Simulation summary

N1 Ti2 Zr1 [#63] (NM calculation) was studied in DFT-r2SCAN, where its energy of formation equals -1.01 eV/atom.